crystal  symmetry  system  method  surface energy [J/m2]
InLa₃Mg₂  P4/mmm  (1 1 0) facet, 11.0 Å film  MACE-MPA-0 (machine-learned potential)  0.67